Calculated properties

Co2Ge3Sc3(100) surface (Cmcm, #63), terminated by Co2Ge3Sc3 over Co2Ge3Sc3 by r²SCAN => workfunction 4.28 eV
Br6CaLiY (P-31c, #163), Cr_Li by r2SCAN+rVV10 with HSE06 band edges => emission FWHM at 300 K for hole capture in charge state 0 0.48 eV